Simulation summary

Ba₂CuGa₃Ge₄ in P4̄m2, no. 115, neutral antisite Ge on the Ga sublattice (5-fold site), calculated in a cell of 30 atoms / HSE12s / near-Fermi-level density of states (DOS, window half-width ≈ 0.4 eV) 0.267 states/eV per atom
Au2AgIn2Sn in P-4m2, Bi substituting for Sn, 1 in 4 / HSE06 / near-Fermi-level density of states (DOS, window half-width ≈ 0.4 eV) 0.309 states/eV per atom
MgGa in P-1, Sn substituting for Ga, 1 in 16 / LDA / near-Fermi-level density of states (DOS, window half-width ≈ 0.4 eV) 0.304 states/eV per atom
Ti₂TaMoS₈ in Imm2, no. 44 / HSE06+D3(BJ) / near-Fermi-level density of states (DOS, window half-width ≈ 0.4 eV) 0.168 states/eV per atom
PdAu₄Ag₅ in P4/mmm, no. 123 / GGA-PBEsol / near-Fermi-level density of states (DOS, window half-width ≈ 0.4 eV) 0.327 states/eV per atom
Pt₂Ni₁₂Ge₇ in P6̄, no. 174, Ga on the Ge site (site 1 of 3), 1 out of 14 / r2SCAN+SOC / near-Fermi-level density of states (DOS, window half-width ≈ 0.4 eV) 0.504 states/eV per atom
NbS in P3m1, Ce substituting for Nb, 1 in 18 / optPBE-vdW / near-Fermi-level density of states (DOS, window half-width ≈ 0.4 eV) 0.726 states/eV per atom
ScCo₂In in P4/mmm, no. 123, neutral Sc vacancy defect, calculated in a cell of 32 atoms / BEEF-vdW / near-Fermi-level density of states (DOS, window half-width ≈ 0.4 eV) 0.848 states/eV per atom
Nb₂CSSe, neutral S vacancy defect in a sheet, calculated in a cell of 35 atoms / r²SCAN / near-Fermi-level density of states (DOS, window half-width ≈ 0.4 eV) 0.293 states/eV per atom
Ca₂IrSn₈ in P4/mmm, no. 123, Y on the Ca site, 1 out of 8 / mBEEF / near-Fermi-level density of states (DOS, window half-width ≈ 0.4 eV) 0.373 states/eV per atom
Hf2Ti5N7 in R-3m / LDA / near-Fermi-level density of states (DOS, window half-width ≈ 0.4 eV) 0.396 states/eV per atom
C15 NbCr₂, Sb on the Cr site, 1 out of 16 / HSE06 / near-Fermi-level density of states (DOS, window half-width ≈ 0.4 eV) 0.607 states/eV per atom
La₃Ni₂O₆ in I4/mmm, no. 139, N on the O site (4-fold site), 1 out of 18 / GGA-PBEsol / near-Fermi-level density of states (DOS, window half-width ≈ 0.4 eV) 0.639 states/eV per atom / DOS spin polarization near EF -28.02 % / total spin moment per cell 2.929 μ_B / maximum site-projected spin moment 0.394 μ_B
Hf₃ZrN in Pm3̄m, no. 221 / optB88-vdW / near-Fermi-level density of states (DOS, window half-width ≈ 0.4 eV) 0.826 states/eV per atom
Ca₂Zn₄Ga₃Al in P4̄m2, no. 115, Cd on the Zn site (site 2 of 3), 1 out of 16 / GGA-PBEsol / near-Fermi-level density of states (DOS, window half-width ≈ 0.4 eV) 0.338 states/eV per atom
Mg₄RhCu₃ in P4/mmm, no. 123 / AM05 / near-Fermi-level density of states (DOS, window half-width ≈ 0.4 eV) 0.397 states/eV per atom
WTiC₂ in Pmm2, no. 25, neutral C vacancy defect (next to 4 Ti and 2 W), calculated in a cell of 32 atoms / HSEsol / near-Fermi-level density of states (DOS, window half-width ≈ 0.4 eV) 0.529 states/eV per atom
CoNi₂Zn in I4/mmm, no. 139, Pt on the Co site, 1 out of 8 / r2SCAN+rVV10 / near-Fermi-level density of states (DOS, window half-width ≈ 0.4 eV) 0.757 states/eV per atom / DOS spin polarization near EF -61.34 % / maximum site-projected spin moment 2.023 μ_B
SrZnBi₂ in I4/mmm, no. 139, neutral C interstitial, calculated in a cell of 32 atoms / GGA-PBEsol (remark: doubtful: it relaxed to a cell whose proportions differ from the given one's by over 8%) / near-Fermi-level density of states (DOS, window half-width ≈ 0.4 eV) 0.305 states/eV per atom
Y₂RuIr₃Si₄ in C222, no. 21, Sb on the Si site (site 2 of 3), 1 out of 12 / GGA-PBEsol / near-Fermi-level density of states (DOS, window half-width ≈ 0.4 eV) 0.464 states/eV per atom
La4Ga3Sn in Pmm2, Zn substituting for Ga (site 1 of 3), 1 in 12 / GGA-PBEsol / near-Fermi-level density of states (DOS, window half-width ≈ 0.4 eV) 1.038 states/eV per atom
BaSrIr2 in Pmc21 / GGA-PBEsol / near-Fermi-level density of states (DOS, window half-width ≈ 0.4 eV) 0.557 states/eV per atom / alloy formation enthalpy from the Pnma parent compounds BaIr and SrIr 5.766 meV/atom
Pt5In3 in Pbam / LDA / near-Fermi-level density of states (DOS, window half-width ≈ 0.4 eV) 0.330 states/eV per atom
Ba₂CuZn₃Sn₄ in C222, no. 21, Al on the Sn site (site 1 of 3), 1 out of 12 / HSE12s (remark: doubtful) / near-Fermi-level density of states (DOS, window half-width ≈ 0.4 eV) 0.288 states/eV per atom
Mg₄CuGa in C2/c, no. 15 / GGA-PBEsol / near-Fermi-level density of states (DOS, window half-width ≈ 0.4 eV) 0.373 states/eV per atom
Ta2CrRu in Fm-3m, neutral Cr vacancy, 32-atom cell / LDA / near-Fermi-level density of states (DOS, window half-width ≈ 0.4 eV) 0.437 states/eV per atom
Fe6CoPt in Pmmm, Au substituting for Pt, 1 in 4 / r²SCAN / near-Fermi-level density of states (DOS, window half-width ≈ 0.4 eV) 0.522 states/eV per atom / DOS spin polarization near EF -48.21 % / total spin moment per cell 76.79 μ_B / maximum site-projected spin moment 3.065 μ_B
Ba₂Ag₃Sn₅ in C222, no. 21, La on the Ba site, 1 out of 6 / GGA-PBEsol / near-Fermi-level density of states (DOS, window half-width ≈ 0.4 eV) 0.419 states/eV per atom
Fe₂O₃ in R3̄c, no. 167, W on the Fe site, 1 out of 16 / MS-B86bl / near-Fermi-level density of states (DOS, window half-width ≈ 0.4 eV) 0.318 states/eV per atom / DOS spin polarization near EF -63.05 % / total spin moment per cell 36 μ_B / maximum site-projected spin moment 3.865 μ_B
CaRh₂GaGe in I4mm, no. 107, Zn on the Ga site, 1 out of 5 / r2SCAN+SOC / near-Fermi-level density of states (DOS, window half-width ≈ 0.4 eV) 0.397 states/eV per atom
MnFe₂Ni in P4mm, no. 99, Cu on the Ni site, 1 out of 9 / BEEF-vdW (remark: doubtful: the cells may be in different spin or electronic states, so their differences needn't come from the stated change) / near-Fermi-level density of states (DOS, window half-width ≈ 0.4 eV) 1.255 states/eV per atom / DOS spin polarization near EF 2.12 % / total spin moment per cell 31.93 μ_B / maximum site-projected spin moment 2.171 μ_B
A15 V₃Pt in Pm3̄n, no. 223, Hf on the vanadium site, doped with 16.7% hafnium / LDA / near-Fermi-level density of states (DOS, window half-width ≈ 0.4 eV) 1.127 states/eV per atom